Simulation summary

Task: estimate the PBEsol result for HfZnNa₂SeS₃ (Cm, monoclinic).
Answer: theoretical band gap 1.63 eV

Q: What does LDA (VWN) give for Y₃MgN (Pm3̄m, cubic) (+3% biaxial strain in the (001) plane, other dimensions held)?
A: The theoretical band gap is 0.00 eV.